Computed values

We ran PBEsol on HSE06 geometries on the Y_Al–Nᵢ complex in aluminum nitride (charge +1, spin 1, about C1 symmetry, nucleus: Al with 4 N at 1.84 to 1.88 Å, 2.75 Å from the atom with the most spin) (remark: the isotropic part lacks core polarization) and found that its a_iso(²⁷Al) is 31.0 MHz and its axial part b of the aluminum-27 hyperfine interaction (A∥ = A_iso + 2b) is 5.12 MHz.